First-principles data

We ran ωB97M-V//r2SCAN+rVV10 on the etch step (*Si)2(*SiH)SiF + HF(g) + NH3(g) → (*Si)(*SiH)SiF2 + *SiH + NH3(g) (HF breaking the Si-Si back bond, with NH3 as the proton's relay) on Si(100)-(2×1), with one H on each dimer atom (1.18 nm² cell) (remark: not checked against measurements) and found that its total adsorption energy of both molecules before reaction, negative if bound is -0.99 eV, its ΔE (separated reactants → separated products) is -0.89 eV, its reaction energy before product desorption, relative to the separated reactants is -1.22 eV and its product desorption energy is 0.33 eV.

When Si3Ge (P-4m2) with As on 3.12% of the Ge sites (3.8×10²⁰ cm⁻³) (ordered alloy, periodic array of neutral dopants, at the undoped r2SCAN lattice, no spin-orbit coupling) is calculated with TASK on r2SCAN geometries (remark: the same calculation in HSE06 missed its lab check; the sampled k-points may miss some valleys), the Fermi energy E_F above the valence-band maximum (VBM) is 1.035 eV, the electron conductivity effective mass is 0.427 m_0 and the unscreened Drude plasma energy is 1.10 eV.